Simulation summary

Crystal & Space group & System & Theory & Remark & Result \\
\hline
monoclinic MnCa2SbO6 & C2/m & neutral Ca_Sb defect, supercell size: 40 atoms & HSEsol & not the ground state; doubtful & calculated largest spacing between adjacent energy levels near the Fermi level 0.941 eV \\
tetragonal ZnCd3Te4 & I-42m & Hg_Cd defect (site 1 of 2), site fraction 1/12 & HSE06 & - & calculated largest spacing between adjacent energy levels near the Fermi level 1.499 eV; calculated energy of the lowest unoccupied state relative to the highest occupied state 1.499 eV \\
monoclinic Mo2SSe2Te & Cm & As_Te defect (site 2 of 2), site fraction 1/4 & r2SCAN+rVV10+SOC & doubtful: it includes the strain energy of another functional's geometry & substitutional energy 0.72 eV \\
tetragonal Ga3NbTi4 & I4/mcm & - & r2SCAN+D3(BJ)-ATM & doubtful: it includes the strain energy of another functional's geometry & formation energy per atom -0.50 eV per atom \\